First-principles data

the reaction Rh(MeCp)(chd)* → Rh(cyclo[C(CH2)CHCHCHCH])(chd)* + H* on Rh(211) precovered with 7.9 O per nm² (1.78 nm² cell, chd: 1,3-cyclohexadiene) was studied in harmonic transition-state theory on RPBE//rev-vdW-DF2 (remark: the layer rearranges into a higher form than its reference, and a lower one may exist; may be too fast, as any rise to the separated fragments isn't counted), where its log10 of the unblocked reaction probability per gas-surface encounter at 300 °C (no blocking by the layer) equals -29.8.

the elementary step Si₃H₈* → SiH₃SiH₂* + SiH₃* over the Si termination of TaSi₂(10-12) in the presence of preadsorbed fluorine (15.7 atoms/nm²) (periodic surface cell of 1.53 square nanometres) was studied in harmonic transition-state theory on RPBE//rev-vdW-DF2 (remark: the layer has a lower arrangement that the search missed; the surface itself rearranges; counts from the reactant's rearranged layer; the search may have missed a lower arrangement of the layer; may include a further rebuilding of the surface; no saddle, and the path may rise further), where its log10 of the unblocked reaction probability per gas-surface encounter at 300 °C (no blocking by the layer) equals -27.0.

the reaction Ni(CH2CHCH2)2* → Ni(CH2CHCH2)(CH2CCH2)* + H* on Ni-terminated δ-Ni2Si(100) (axes b < a < c) precovered with 4.8 I per nm² (1.05 nm² cell) was studied in harmonic transition-state theory on r²SCAN+rVV10//rev-vdW-DF2 (remark: the same calculation in rev-vdW-DF2 missed its lab check on clean surfaces' barriers; the barrier may be too high, as the path starts above the reactants' lowest state; the layer rearranges into a higher form than its reference, and a lower one may exist; may be too fast, as any rise to the separated fragments isn't counted), where its log10 of the unblocked reaction probability per gas-surface encounter at 300 °C (no blocking by the layer) equals -7.8.

Within harmonic transition-state theory on RPBE//rev-vdW-DF2, the reaction N2H4* → 2 NH2* on Mo(321) precovered with 1.8 acac per nm² (1.67 nm² cell, acac: acetylacetonate) (remark: the layer has a lower arrangement that the search missed; any barrier to entering the layer is left out) is found to have a log10 of the unblocked reaction probability per gas-surface encounter at 300 °C (no blocking by the layer) of 0.0.

the SiH₂I₂* → SiH₂I* + I* step on RhSi(011) with Si termination, MnP prototype, axes b < a < c, and 8.8 Cl per nm² preadsorbed (periodic surface cell of 1.58 square nanometres) was studied in harmonic transition-state theory on r²SCAN+rVV10//rev-vdW-DF2 (remark: the same calculation in rev-vdW-DF2 missed its lab check on clean surfaces' barriers; a lower path may have been missed; any barrier to entering the layer is left out), where its log10 of the unblocked reaction probability per gas-surface encounter at 300 °C (no blocking by the layer) equals -7.5.

the reaction Ru(MeCp)2* → Ru(MeCp)* + (MeCp)* on Ru(0001) precovered with 7.5 O per nm² (periodic surface cell of 1.59 square nanometres) was studied in harmonic transition-state theory on RPBE//rev-vdW-DF2 (remark: DFT didn't follow the whole path; may be too fast, as any rise to the separated fragments isn't counted), where its log10 of the unblocked reaction probability per gas-surface encounter at 300 °C (no blocking by the layer) equals -27.0.

the surface reaction SiH₃CH₃(ad) → SiH₂CH₃(ad) + H(ad) on the Si termination of C54-TiSi₂(111) in the presence of 10.3 preadsorbed Cl atoms per nm² (periodic surface cell of 1.36 square nanometres) was studied in harmonic transition-state theory on r²SCAN+rVV10//rev-vdW-DF2 (remark: the same calculation in rev-vdW-DF2 missed its lab check on clean surfaces' barriers; the layer has a lower arrangement that the search missed; the barrier may be too high, as the path starts above the reactants' lowest state; the surface itself rearranges; counts from the reactant's rearranged layer; the top may be too high, as its layer is in a higher form than the reactant's; may include a further rebuilding of the surface), where its log10 of the unblocked reaction probability per gas-surface encounter at 300 °C (no blocking by the layer) equals -15.5.

SiH₂Cl₂* → SiH₂Cl* + Cl* on I-precovered, Si-terminated Mo₃Si(110) (5.9 I/nm²) (periodic surface cell of 1.35 square nanometres) was studied in harmonic transition-state theory on RPBE//rev-vdW-DF2 (remark: the saddle has no imaginary mode on a rigid slab; the layer rearranges into a higher form than its reference, and a lower one may exist; any barrier to entering the layer is left out; DFT didn't follow the whole path), where its log10 of the unblocked reaction probability per gas-surface encounter at 300 °C (no blocking by the layer) equals -32.1.